Computed values

WC gives a LaNiAu2(1 1 0) slab (No. 63) (slab thickness = 11.5 Å) a density of states within about 0.2 eV of the Fermi energy of 0.575 states/eV per atom.
SevenNet-0 (machine-learned potential) predicts that Ti5In2Sn (No. 139) has an elastic stiffness coefficient c44 of 30.81 GPa, a Poisson's ratio (Hill) of 0.402, a longitudinal sound speed in the polycrystalline material of 4.377 km/s, a polycrystalline transverse sound velocity of 1.769 km/s and a Debye temperature from elastic constants of 224.7 K.
r2SCAN meta-GGA gives the (110) surface of VCr (Imma) (9.4 Å film) a mean nearest-neighbour distance of 2.362 Å, a z_max − z_min of the slab's atomic positions of 7.944 Å and a minimum nearest-neighbour distance of 2.278 Å.
DFT (PBEsol) gives a neutral Sn-on-Te antisite (site 2 of 3) in Sn4GeTe5 (C2/m) (30-atom cell, from the pure elements) (remark: doubtful) an energy of formation of 1.01 eV.